Computed values

Within r²SCAN+rVV10 with HSE06 band edges, Fm-3m Ag (100) on top of Pnma Mg2SiO4 (101), coincidence cell 2 (remark: this method failed a lab check: a barrier's change between two metals on one substrate) is found to have a ΦBn of 3.71 eV and a ΦBp of 3.07 eV.
the P-62m TaN (10-10)/R-3 ZnTiO3 (0001) interface was studied in r²SCAN+rVV10, where its smallest cross-interface atomic separation equals 1.95 Å and its interfacial dipole energy equals 0.507 eV.
Pm-3m ScPd3(100) on R-3m NaLuS2(10-14) was studied in r²SCAN+rVV10 (remark: this method failed a lab check: work of separation), where its work of separation equals 1.51 J m-2.
the C2/m Ni3Sn4 (20-1)/P-3m1 PdTe2 (0001) interface was studied in r²SCAN+rVV10, where its work of separation equals 1.25 J m-2, its smallest cross-interface atomic separation equals 2.52 Å and its Φ(Ni3Sn4) − Φ(PdTe2) equals -0.458 eV.
the Fm-3m NbN (100)/P4/nmm SnO (001) interface was studied in r²SCAN+rVV10, where its smallest cross-interface atomic separation equals 3.04 Å and its interfacial dipole energy equals -0.498 eV.
Within r²SCAN+rVV10, the Fm-3m YH2 (111)/C2/c Ta2O5 (100) interface (remark: this method failed a lab check: work of separation) is found to have a work of separation of 1.28 J m-2.
the Os/Cd2SeTe (001) interface was studied in DFT (r2SCAN), where its areal energy density of the interface equals 1.91 J m-2.
Within DFT-PBEsol, CuThAs2 in P4/nmm (partner: Mg(0001), face: (1 1 0)) is found to have a PBEsol-calculated adhesion work with the magnesium (0001) surface of 1.70 J m-2 and a wetting ratio Wad/2γ with Mg(0001) (PBEsol) of 1.354.